## fluorinated monoclinic HfO2(-111), with 18.3 F per nm², surface Hf atom (bonded to 4 F and O, and to 2 N of the adsorbate; 0.1 Å below the adsorbate-free surface's top heavy atom) beside intact adsorbed SiH(NMe2)3, coverage 0.76 per nm²
HSE06 ΔSCF on r²SCAN+rVV10 geometries results
remark: its lab check passed, but had no case like this; the surface is metastable, as it has a lower form; its calibration, in a metal, may not carry over; a bond of the surface opens; less sure for a transition metal in a compound
Hf 4f7/2 binding energy (referenced to the vacuum level of the adsorbate-free surface, calibrated to one measured line): 25.01 eV